[scalar-relativistic r²SCAN] isolated neutral Ar–Cr atom pair, lowest electronic state found, spin-unrestricted: net number of unpaired spins (1.8 Å apart) = 6, net number of unpaired spins (2 Å apart) = 6, net number of unpaired spins (2.2 Å apart) = 6, net number of unpaired spins (2.4 Å apart) = 6, net number of unpaired spins (2.6 Å apart) = 6, net number of unpaired spins (2.8 Å apart) = 6
[scalar-relativistic LDA] an isolated pair of neutral Mn and Nb atoms, lowest electronic state found, spin-unrestricted (remark: unlike r2SCAN's): net number of unpaired spins (0.4 Å apart) = 0.00
[scalar-relativistic r²SCAN] isolated neutral N–La atom pair, lowest electronic state found, spin-unrestricted: net number of unpaired spins (0.6 Å apart) = 0.00, net number of unpaired spins (0.7 Å apart) = 0.00, net number of unpaired spins (0.8 Å apart) = 2, net number of unpaired spins (0.9 Å apart) = 0.00, net number of unpaired spins (1 Å apart) = 0.00, net number of unpaired spins (1.1 Å apart) = 0.00
[scalar-relativistic r²SCAN] isolated neutral I–Pt atom pair, lowest electronic state found, spin-unrestricted: net number of unpaired spins (1.5 Å apart) = 1, net number of unpaired spins (1.6 Å apart) = 1, net number of unpaired spins (1.8 Å apart) = 1, net number of unpaired spins (2 Å apart) = 1, net number of unpaired spins (2.2 Å apart) = 1
[scalar-relativistic Hartree-Fock] an isolated pair of neutral F and Ba atoms, lowest electronic state found, spin-unrestricted (remark: unlike r2SCAN's): net number of unpaired spins (0.6 Å apart) = 3
[scalar-relativistic r²SCAN] an isolated pair of neutral Ta and Ir atoms, lowest electronic state found, spin-unrestricted: net number of unpaired spins (1.2 Å apart) = 2, net number of unpaired spins (1.3 Å apart) = 2, net number of unpaired spins (1.8 Å apart) = 2, net number of unpaired spins (2 Å apart) = 2
[scalar-relativistic MP2] isolated neutral Sc–Bi atom pair, lowest electronic state found, spin-unrestricted (remark: unlike r2SCAN's): net number of unpaired spins (1.5 Å apart) = 0.00
[scalar-relativistic r²SCAN] isolated neutral Cr–Au atom pair, lowest electronic state found, spin-unrestricted: net number of unpaired spins (0.3 Å apart) = 1, net number of unpaired spins (0.35 Å apart) = 1, net number of unpaired spins (0.4 Å apart) = 3, net number of unpaired spins (0.45 Å apart) = 3, net number of unpaired spins (0.5 Å apart) = 3, net number of unpaired spins (0.6 Å apart) = 3
[scalar-relativistic ωB97M-V] isolated neutral Sc–Rb atom pair, lowest electronic state found, spin-unrestricted (remark: unlike r2SCAN's): net number of unpaired spins (0.9 Å apart) = 2, net number of unpaired spins (1.1 Å apart) = 4, net number of unpaired spins (1.2 Å apart) = 2
[scalar-relativistic r²SCAN] isolated neutral He–Zn atom pair, lowest electronic state found, spin-unrestricted: net number of unpaired spins (0.6 Å apart) = 0.00, net number of unpaired spins (0.7 Å apart) = 0.00, net number of unpaired spins (0.8 Å apart) = 0.00, net number of unpaired spins (0.9 Å apart) = 0.00, net number of unpaired spins (1 Å apart) = 0.00, net number of unpaired spins (1.1 Å apart) = 0.00
[scalar-relativistic LDA] isolated neutral As–Sn atom pair, lowest electronic state found, spin-unrestricted (remark: unlike r2SCAN's): net number of unpaired spins (0.4 Å apart) = 3, net number of unpaired spins (0.5 Å apart) = 1, net number of unpaired spins (0.6 Å apart) = 1
[scalar-relativistic r²SCAN] an isolated pair of neutral Rb and Sn atoms, lowest electronic state found, spin-unrestricted: net number of unpaired spins (2.2 Å apart) = 1, net number of unpaired spins (2.4 Å apart) = 3, net number of unpaired spins (2.6 Å apart) = 3, net number of unpaired spins (2.8 Å apart) = 3
[scalar-relativistic LDA] isolated neutral N–In atom pair, lowest electronic state found, spin-unrestricted (remark: unlike r2SCAN's): net number of unpaired spins (1.6 Å apart) = 0.00
[scalar-relativistic r²SCAN] an isolated pair of neutral Pt and Bi atoms, lowest electronic state found, spin-unrestricted: net number of unpaired spins (0.45 Å apart) = 1, net number of unpaired spins (0.5 Å apart) = 1, net number of unpaired spins (0.6 Å apart) = 3, net number of unpaired spins (0.7 Å apart) = 1, net number of unpaired spins (0.8 Å apart) = 1, net number of unpaired spins (0.9 Å apart) = 1
[scalar-relativistic r²SCAN] an isolated pair of neutral Li and Pt atoms, lowest electronic state found, spin-unrestricted: net number of unpaired spins (1.5 Å apart) = 1, net number of unpaired spins (1.6 Å apart) = 1, net number of unpaired spins (1.8 Å apart) = 1
[scalar-relativistic Hartree-Fock] an isolated pair of neutral V and Sb atoms, lowest electronic state found, spin-unrestricted (remark: unlike r2SCAN's): net number of unpaired spins (1.1 Å apart) = 4
[scalar-relativistic r²SCAN] isolated neutral He–Sb atom pair, lowest electronic state found, spin-unrestricted: net number of unpaired spins (0.35 Å apart) = 1, net number of unpaired spins (0.4 Å apart) = 1, net number of unpaired spins (0.45 Å apart) = 1, net number of unpaired spins (0.5 Å apart) = 1, net number of unpaired spins (0.6 Å apart) = 1, net number of unpaired spins (0.7 Å apart) = 1
[scalar-relativistic MP2] an isolated pair of neutral Ca and Cr atoms, lowest electronic state found, spin-unrestricted (remark: unlike r2SCAN's): net number of unpaired spins (2 Å apart) = 6
[scalar-relativistic r²SCAN] isolated neutral S–Pd atom pair, lowest electronic state found, spin-unrestricted: net number of unpaired spins (1.3 Å apart) = 2, net number of unpaired spins (1.4 Å apart) = 2, net number of unpaired spins (1.5 Å apart) = 2, net number of unpaired spins (1.6 Å apart) = 2, net number of unpaired spins (1.8 Å apart) = 2, net number of unpaired spins (2 Å apart) = 2
[scalar-relativistic r²SCAN] isolated neutral Cu–Rb atom pair, lowest electronic state found, spin-unrestricted: net number of unpaired spins (0.25 Å apart) = 0.00, net number of unpaired spins (0.3 Å apart) = 2, net number of unpaired spins (0.35 Å apart) = 2, net number of unpaired spins (0.4 Å apart) = 2, net number of unpaired spins (0.45 Å apart) = 2, net number of unpaired spins (0.5 Å apart) = 2
[scalar-relativistic MP2] an isolated pair of neutral Al and Sn atoms, lowest electronic state found, spin-unrestricted (remark: unlike r2SCAN's): net number of unpaired spins (0.3 Å apart) = 1
[scalar-relativistic MP2] an isolated pair of neutral Ge and Cs atoms, lowest electronic state found, spin-unrestricted (remark: unlike r2SCAN's): net number of unpaired spins (2.4 Å apart) = 3
[scalar-relativistic r²SCAN] an isolated pair of neutral F and Mo atoms, lowest electronic state found, spin-unrestricted: net number of unpaired spins (0.5 Å apart) = 1, net number of unpaired spins (0.6 Å apart) = 1, net number of unpaired spins (0.7 Å apart) = 1, net number of unpaired spins (0.8 Å apart) = 1, net number of unpaired spins (0.9 Å apart) = 1, net number of unpaired spins (1 Å apart) = 1
[scalar-relativistic Hartree-Fock] isolated neutral Pd–Sn atom pair, lowest electronic state found, spin-unrestricted (remark: unlike r2SCAN's): net number of unpaired spins (0.6 Å apart) = 2, net number of unpaired spins (1.6 Å apart) = 2, net number of unpaired spins (1.8 Å apart) = 2, net number of unpaired spins (2 Å apart) = 2, net number of unpaired spins (2.2 Å apart) = 2
[scalar-relativistic r²SCAN] isolated neutral Ne–Tc atom pair, lowest electronic state found, spin-unrestricted: net number of unpaired spins (0.2 Å apart) = 3, net number of unpaired spins (0.25 Å apart) = 3, net number of unpaired spins (0.3 Å apart) = 3, net number of unpaired spins (0.35 Å apart) = 3, net number of unpaired spins (0.4 Å apart) = 3, net number of unpaired spins (0.45 Å apart) = 3
[scalar-relativistic r²SCAN] an isolated pair of neutral Rb and Lu atoms, lowest electronic state found, spin-unrestricted: net number of unpaired spins (2 Å apart) = 2, net number of unpaired spins (2.2 Å apart) = 2, net number of unpaired spins (2.4 Å apart) = 2, net number of unpaired spins (2.6 Å apart) = 2, net number of unpaired spins (2.8 Å apart) = 2, net number of unpaired spins (3 Å apart) = 2
[scalar-relativistic CCSD(T)] an isolated pair of neutral Si and Ti atoms, lowest electronic state found, spin-unrestricted (remark: unlike r2SCAN's): net number of unpaired spins (0.3 Å apart) = 4, net number of unpaired spins (0.8 Å apart) = 6, net number of unpaired spins (1.3 Å apart) = 0.00, net number of unpaired spins (2 Å apart) = 0.00
[scalar-relativistic MP2] isolated neutral Y–Ba atom pair, lowest electronic state found, spin-unrestricted (remark: unlike r2SCAN's): net number of unpaired spins (0.7 Å apart) = 1, net number of unpaired spins (1.4 Å apart) = 3, net number of unpaired spins (1.5 Å apart) = 3, net number of unpaired spins (2 Å apart) = 1, net number of unpaired spins (2.6 Å apart) = 1
[scalar-relativistic r²SCAN] isolated neutral Ar–Pb atom pair, lowest electronic state found, spin-unrestricted: net number of unpaired spins (2.2 Å apart) = 2, net number of unpaired spins (2.4 Å apart) = 2, net number of unpaired spins (2.6 Å apart) = 2, net number of unpaired spins (2.8 Å apart) = 2, net number of unpaired spins (3 Å apart) = 2
[scalar-relativistic Hartree-Fock] isolated neutral Nb–Hg atom pair, lowest electronic state found, spin-unrestricted (remark: unlike r2SCAN's): net number of unpaired spins (0.4 Å apart) = 5, net number of unpaired spins (0.7 Å apart) = 5, net number of unpaired spins (0.8 Å apart) = 5
[scalar-relativistic CCSD(T)] isolated neutral K–Rb atom pair, lowest electronic state found, spin-unrestricted (remark: unlike r2SCAN's): net number of unpaired spins (0.4 Å apart) = 0.00, net number of unpaired spins (1.1 Å apart) = 2
[scalar-relativistic Hartree-Fock] isolated neutral Br–Rh atom pair, lowest electronic state found, spin-unrestricted (remark: the basis may hold a barely bound electron too tightly; unlike r2SCAN's): net number of unpaired spins (0.35 Å apart) = 2, net number of unpaired spins (0.4 Å apart) = 0.00